Compound & Space group & Method & Remark & Result \\
\hline
CuIrPrGe$_2$ & P4/nmm & PBE & 4f levels left out & calculated band-gap energy 0.00 eV \\
CNBr$_3$ & Pnma & r²SCAN+D4 & - & ΔH$_f$ 0.36 eV per atom \\